DFT results

Task: estimate the GGA-PBEsol result for a slab model of the (110) surface of In1 Y2 Zn1 (≈8-Å-thick layer).
Answer: work function 3.74 eV

Task: estimate the r²SCAN result for a neutral missing S atom in a sheet of Hf3 S3 Se2 Te1 (supercell of 36 atoms) (remark: doubtful).
Answer: work function 4.58 eV

Task: estimate the r²SCAN result for the (010) Ru1 Ti3 surface in Cmcm (4.4 Å thick film).
Answer: work function 4.24 eV

Q: What does HSE give for the (010) Co1 Sc2 Si2 surface in C2/m (7.8 Å thick film)?
A: The work function is 4.18 eV.